First-principles data

1. amorphous SiO$_{2}$ with 4.1 OH/nm², reaction O-[C3H9Si]* + HfI4 → O-HfI3* + [C3H9Si]I at a full inhibitor layer of (dimethylamino)trimethylsilane (bound by SiMe3(NMe2) + H* → SiC3H9* + C2H7N; 2.8 per nm²), less one molecule per cell,, cell footprint 1.45 nm²: optB88-vdW//r2SCAN+rVV10 (remark: not checked against measurements; an unconfirmed saddle; one patch of a glass that a learned potential made; the slab has a lower form) saddle-point energy relative to the isolated reactants 1.40 eV, barrier height measured from the adsorbed state 2.21 eV